Simulation summary

| formula | symmetry | system | method | result |
|---|---|---|---|---|
| Cr₂Pd₄AgAu | I4/mmm | - | r2SCAN meta-GGA | enthalpy of formation -0.13 eV/atom |
| ScInF4 | C2/c | Hg substituting for In, 1 in 6 | r2SCAN meta-GGA | cell length a 13.59 Å; b-axis lattice constant 5.226 Å; c-axis length 5.705 Å; average bond length at the dopant site (4 nearest neighbors) 2.874 Å; relative variation of the volume per atom 0.470 % |
| Ga₇AlTeSe₇ | P3m1 | V(Se)× (site 6 of 7), 48-atom cell, chemical potentials of the pure elements | r²SCAN+D4 | defect formation energy 3.35 eV |
| TaCo₂NiSi₅ | P3m1 | (112̄0) surface, 5.7 Å thick film | DFT (PBEsol) | vacuum work function 4.77 eV |